* amorphous Y2Si2O7 network, reaction Y-O + H2O → Y-OH + H-O of one molecule with one Y-O bond, for a single typical 2.37 Å bond, target Y 7-fold coordinated by O, leaving O attached to 1 Si and 2 Y at 87° and 129° to the bond: PBE0-D3(BJ) on r2SCAN+rVV10 geometries (remark: the same calculation in r2SCAN+rVV10 missed its lab check on reaction energies; a learned potential made the glass; other bonds change too; the search is unsure in glasses with a metal; the attacked bond doesn't fully break) ΔE_rxn (vs. free molecule + empty glass, negative = favourable) 0.04 eV
* bare (10-10) surface of AlN, etch step *AlBr + HBr(g) → *AlBr-Br + H (on 1 N) (HBr splitting its H-Br bond; once the site has reacted with 1 HBr), cell area 0.93 nm²: RPBE//r2SCAN+rVV10 (remark: not checked against measurements; other bonds change too; the product isn't quite the equation's) reaction energy from separated reactants to product -2.42 eV
* W (110), bare, reaction Ta(NtBu)(NMe2)3 → Ta(NtBu)(NMe2)2* + NMe2* (Ta(NtBu)(NMe2)3 = (tert-butylimido)tris(dimethylamido)tantalum) at a full inhibitor layer of butanethiol (bound by BuSH → C4H9* + S* + ½ H2; 2.7 per nm²), less one molecule per cell,, surface cell area 1.48 nm²: r2SCAN+rVV10 (remark: not checked against measurements; the inhibitors move aside, over an unknown barrier) reaction energy from the separated reactants to the adsorbed products -1.15 eV
* SiBr3(a) → SiBr2(a) + Br(a) step on the C49-TiSi2(021) slab terminated by Si (bulk cell with a < c < b): optB88-vdW//rev-vdW-DF2 (remark: not checked against measurements) surface reaction energy ΔE, each adsorbate in its own cell -0.65 eV